Computed values

| Compound | Case | Method | Remark | Result |
|---|---|---|---|---|
| H:Si₀.₅Ge₀.₅(100)-(2×1) with both atoms of every dimer singly H-terminated | Mo atom (in ClMoO2; bonded to 2 O and Cl, and to Si of the surface) of the adsorbed product of the step Si-H* + MoO2Cl2 → Si-MoO2Cl* + HCl, coverage 0.82 per nm² | r2SCAN on r2SCAN+rVV10 geometries | one random arrangement of the alloy; the product may have lower forms; less sure, as electrons probably drifted into a level that the hole pulls down | Bader charge of Mo with the core hole (hole charge included) 1.58 e; Bader electron gain ΔN of the adsorbate in response to core ionization (overestimates the transferred charge) 0.89 |
| clean Mo(110) surface | surface Mo atom (bonded to 10 Mo, and to O of the adsorbate; 0.1 Å above the adsorbate-free surface's top heavy atom; one of 2 alike) beside intact adsorbed EtOH, coverage 0.89 per nm² | r2SCAN on r2SCAN+rVV10 geometries | - | Bader charge on Mo in the ground state 0.09 e; Bader charge of Mo with the core hole (hole charge included) -0.33 e |